Crystal  Space group  Case  Functional  Remark  Result
MgB2SiO6  R-3  -  PBEsol  -  low-frequency dielectric constant 8
LiBaAs  P4/nmm  -  PBEsol  without LO-TO splitting  highest Γ-point phonon frequency 367 cm^-1
MgTiIrGa  F4̄3m  fixed MgTiIrAl cell  B3LYP  -  theoretical band-gap energy 2.0 eV
CaCu4Cd  F-43m  -  HSE06  -  lowest q = 0 optical phonon frequency ν_opt (minus sign if imaginary) 90.06 cm^-1